{"formula": "Ti4Ru7As6", "sg": "Im-3m, No. 229", "xc": "r2SCAN, with independent particles", "thin-film extinction coefficient (k) at λ = 365 nm": 3.24, "n (film, λ = 365 nm)": 3.00}
{"formula": "Bi2GeS4", "sg": "Pnma, No. 62", "xc": "r2SCAN with the gap of HSE06, with independent particles", "thin-film extinction coefficient (k) at λ = 365 nm": 1.84, "n (film, λ = 365 nm)": 4.09}
{"formula": "Y2GeSe", "sg": "R-3m, No. 166", "xc": "r2SCAN, with independent particles", "thin-film extinction coefficient (k) at λ = 365 nm": 1.57, "n (film, λ = 365 nm)": 2.65}
{"formula": "ZnRh2Te4", "sg": "Fd-3m, No. 227", "xc": "r2SCAN+rVV10 with the gap of HSE06, with independent particles", "thin-film extinction coefficient (k) at λ = 365 nm": 2.49, "n (film, λ = 365 nm)": 2.55}
{"formula": "Si2SbAs3", "sg": "Pbam", "xc": "r2SCAN+rVV10 with the gap of HSE06, with independent particles", "thin-film extinction coefficient (k) at λ = 365 nm": 1.83, "n (film, λ = 365 nm)": 4.36}
{"formula": "Y3ZrO", "sg": "Pm-3m, No. 221", "xc": "r2SCAN, with independent particles", "thin-film extinction coefficient (k) at λ = 365 nm": 2.26, "n (film, λ = 365 nm)": 1.66}
{"formula": "In2Al2Bi3As", "sg": "Cmm2, No. 35", "xc": "r2SCAN, with independent particles", "thin-film extinction coefficient (k) at λ = 365 nm": 2.58, "n (film, λ = 365 nm)": 3.94}
{"formula": "TiMo3N4", "sg": "Fmm2", "xc": "r2SCAN, with independent particles", "thin-film extinction coefficient (k) at λ = 365 nm": 2.43, "n (film, λ = 365 nm)": 4.01}
{"formula": "WAlB", "sg": "Cmcm", "xc": "r2SCAN, with independent particles", "thin-film extinction coefficient (k) at λ = 365 nm": 2.42, "n (film, λ = 365 nm)": 4.13}
{"formula": "BaPdSi3", "sg": "I4mm", "xc": "r2SCAN, with independent particles", "thin-film extinction coefficient (k) at λ = 365 nm": 2.89, "n (film, λ = 365 nm)": 2.43}
{"formula": "NaCaTiTaO6", "sg": "Pc", "xc": "r2SCAN with the gap of HSE06, with independent particles", "thin-film extinction coefficient (k) at λ = 365 nm": 0.00, "n (film, λ = 365 nm)": 2.39}
{"formula": "CuAu2O4", "sg": "P21/c", "xc": "r2SCAN+U with the gap of HSE06, with independent particles", "thin-film extinction coefficient (k) at λ = 365 nm": 0.43, "n (film, λ = 365 nm)": 3.19}